| Crystal | Symmetry | Theory | Computed band gap [eV] |
|---|---|---|---|
| Al6P3As2Sb | P3m1 | DFT (LDA) | 0.30 |